Calculated properties

CrPt3As2 in Ibam, no. 72 by PET-OMat-S (machine-learned potential) (remark: not the ground state; without LO-TO splitting) => highest zone-center phonon 266 cm-1